## MnFe$_{3}$Co$_{4}$ in Im-3m, no. 229
DFT-r2SCAN results
net magnetization: 2.4 μB per atom

## MgSnS$_{3}$ in Cmc2$_{1}$, no. 36
rev-vdW-DF2 results
theoretical density: 3.41 g/cm^3
energy relative to the most stable decomposition products: 54 meV per atom